Simulation summary

* NiCoRu(100) slab in P2<sub>1</sub>/m, d<sub>slab</sub> = 8.7 Å: RPBE net moment 0.8 μB per atom
* Rh2CoNiTi4 in P4/mmm: LDA net moment 0.1 μB per atom
* Cu<sub>7</sub>Co<sub>4</sub>Si in P-43m: PBE net moment 0.4 μB per atom
* VSe(10-10) slab in P6<sub>3</sub>/mmc, d<sub>slab</sub> = 15.8 Å: PBE net moment 1.0 μB per atom